SnInAg₃AuNi₆ [P3m1] | rev-vdW-DF2 (remark: doubtful: it includes the strain energy of another functional's geometry) | energy of mixing from Ni6AuAg3In2 and Ni6AuAg3Sn2 in the P3m1 structure: -1.875 meV/atom